Calculated properties

RPA, on RPBE's structures gives the (0001) face of Co1 Ir4 (P6₃/mmc) (sites: 1) a H₂O adsorption energy (RPA) of -0.04 eV, a NH₃ adsorption energy (RPA) of -0.82 eV and a RPA adsorption energy of H₂O relative to that of NH₃ of 0.78 eV.

LDA predicts that the (110) surface of MoCrB2 (I41md) (no spin) has an electron work function of 5.11 eV.